Calculations on Cs$_{2}$KBi$_{2}$Br$_{9}$ (space group P-3m1) with r²SCAN+rVV10 yield a shear modulus of 7 GPa and a Young's modulus of 19 GPa.
With r²SCAN, we obtain for Co16InSi15 (space group Fm-3m) a shear modulus of 82 GPa and a Young's modulus of 218 GPa.
Calculations on Mg$_{4}$CdSe$_{5}$ (space group I-4) with r²SCAN+rVV10 yield a shear modulus of 17 GPa and a Young's modulus of 45 GPa.
Calculations on Ti$_{3}$Ni$_{4}$Ga$_{2}$ (space group R-3m) with r²SCAN yield a shear modulus of 53 GPa and a Young's modulus of 142 GPa.
Calculations on Y$_{4}$MgPd (space group F-43m) with r²SCAN yield a shear modulus of 21 GPa and a Young's modulus of 55 GPa.
With r²SCAN, we obtain for ScAlB$_{3}$ (space group Cmcm) a shear modulus of 186 GPa and a Young's modulus of 421 GPa.
With r²SCAN, we obtain for Ag$_{3}$SnTe$_{4}$ (space group I-42m) a shear modulus of 10 GPa and a Young's modulus of 27 GPa.
With LDA, we obtain for Pb$_{31}$GeSe$_{32}$ (space group R3m) a shear modulus of 31 GPa and a Young's modulus of 78 GPa.
Calculations on TaFeSi (space group Pnma) with LDA yield a shear modulus of 133 GPa and a Young's modulus of 342 GPa.
Calculations on Ti3AlN (space group Cmcm) with r²SCAN yield a shear modulus of 111 GPa and a Young's modulus of 268 GPa.
With r²SCAN, we obtain for TbBi$_{2}$O$_{4}$Br (space group P4/mmm) a shear modulus of 42 GPa and a Young's modulus of 105 GPa.
With r²SCAN, we obtain for RbAl2Ge2 (space group P-3m1) a shear modulus of 13 GPa and a Young's modulus of 35 GPa.
Calculations on Mo$_{3}$Rh$_{4}$ (space group Cmcm) with r²SCAN yield a shear modulus of 139 GPa and a Young's modulus of 360 GPa.
Calculations on NiGa$_{14}$AlO$_{24}$ (space group P1) with r²SCAN yield a shear modulus of 80 GPa and a Young's modulus of 209 GPa.
With r²SCAN, we obtain for MgGeTeO6 (space group P-31c) a shear modulus of 79 GPa and a Young's modulus of 199 GPa.
Calculations on TiCo$_{4}$Be$_{3}$ (space group P4/mmm) with r²SCAN yield a shear modulus of 126 GPa and a Young's modulus of 315 GPa.
Calculations on YSeI (space group Pmmn) with r²SCAN+rVV10 yield a shear modulus of 15 GPa and a Young's modulus of 37 GPa.
With r²SCAN, we obtain for CsK$_{2}$ScV$_{2}$O$_{8}$ (space group P-3m1) a shear modulus of 38 GPa and a Young's modulus of 93 GPa.
With r²SCAN+rVV10, we obtain for Bi23AuTe24Se24 (space group Cm) a shear modulus of 12 GPa and a Young's modulus of 30 GPa.
Calculations on AgZnGaS$_{3}$ (space group Cm) with r²SCAN yield a shear modulus of 26 GPa and a Young's modulus of 70 GPa.
Calculations on GdPd$_{2}$Ga (space group Pnma) with r²SCAN yield a shear modulus of 34 GPa and a Young's modulus of 94 GPa.
With r²SCAN, we obtain for Heusler SnPd2Dy a shear modulus of 23 GPa and a Young's modulus of 66 GPa.
Calculations on Na2NiCrF7 (space group Imma) with r²SCAN+U yield a shear modulus of 37 GPa and a Young's modulus of 95 GPa.
Calculations on SrIr (space group Cmcm) with r²SCAN yield a shear modulus of 26 GPa and a Young's modulus of 68 GPa.